Compound, Symmetry, Functional, Result
Ca3SnTe4, P4/mmm, r2SCAN+rVV10 shifted to the HSE06 gap, calculated offset of the absorption onset above the band gap 0.03 eV; direct absorption onset at α = 10 μm⁻¹ 1.21 eV; direct-transition absorption coefficient α(589 nm) 40 per μm; ideal solar conversion efficiency of a 0.5 micron thick PV cell without phonon-assisted absorption 30.3 %
(H3O)2HfF6, P-3m1, r2SCAN+rVV10 shifted to the HSE06 gap, refractive index extrapolated to infinite wavelength 1.37; electronic dielectric constant 1.87; index of refraction at 589 nm 1.37; birefringence in the long-wavelength limit 0.027; refractive-index anisotropy at 589 nm 0.028; Abbe number V_d 94
potassium gadolinium manganese selenide (KGdMnSe₃), Cmcm, r2SCAN+rVV10, effective electron mass in the c direction 2.9 m₀; electron mass parallel to the a-axis 3.0 m₀; effective electron mass in the b direction 20 m₀
lithium rhodium tin oxide (LiRhSnO₄), Imma, r2SCAN+SOC, split-off energy Δ_so 0.20 eV; spin splitting ΔE_VB 0.00 meV; linear spin-splitting coefficient for holes 0.00 eV Å; conduction band spin-splitting energy 0.00 meV; spin-splitting coefficient α for conduction electrons 0.00 eV Å
cryolite-type YK₃F₆, P2₁/c, DFT-r2SCAN, elastic tensor component C46 -1.6 GPa
PtGeF₆, C2/m, r2SCAN+rVV10 shifted to the HSE06 gap, direct absorption onset at α = 1 μm⁻¹ 3.65 eV; calculated offset of the absorption onset above the band gap 0.02 eV; direct absorption onset at α = 10 μm⁻¹ 6.84 eV; direct-transition absorption coefficient α(589 nm) 0.00 per μm; ideal solar conversion efficiency of a 0.5 micron thick PV cell without phonon-assisted absorption 0.6 %
Zn(NH3)2Se4, P21, r2SCAN+rVV10, effective electron mass in the b direction 0.27 m₀; electron mass parallel to the a-axis 0.83 m₀; effective mass of electrons along the ab-plane normal 45 m₀
PaHBr2, R3m, r2SCAN+rVV10, saturation magnetization 0.25 T; spin polarization of the density of states at the Fermi level 100 %
lithium dysprosium yttrium sulfide (Li₄DyY₃S₈), R-3m, r2SCAN shifted to the HSE06 gap, index of refraction at 589 nm for light polarized perpendicular to the c-axis 2.47; refractive index n in the crystallographic c direction at λ = 589 nm 2.36
barium cobalt ruthenium oxide (Ba₂CoRuO₆), I4/mmm, r2SCAN+U, principal component of the electric field gradient at the barium site 2.26 ×10²¹ V/m²; Ba-site field-gradient asymmetry parameter 0.23; modulus of the barium nuclear quadrupole coupling e²Qq/h 12.9 MHz; highest Ba NQR frequency 6.50 MHz; principal component of the electric field gradient at the cobalt site -7.88 ×10²¹ V/m²; Co-site field-gradient asymmetry parameter 0.79
Ir3Zn, I4/mmm, DFT-r2SCAN, ρλ along the worst axis 14.2 ×10⁻¹⁶ Ω m²
platinum tin phosphide (Pt₅SnP), P4/mmm, DFT-r2SCAN, mean atoms-in-molecules (AIM) basin volume for Pt 17.3 Å³; mean atoms-in-molecules (AIM) basin volume for Sn 13.9 Å³; mean atoms-in-molecules (AIM) basin volume for P 10.8 Å³